Calculated properties

Q: What does r2SCAN give for a film with its surfaces parallel to the (110) planes of YScAgCu (~10 Å thick, outermost Y replaced by Lu)?
A: The work function is 3.56 eV.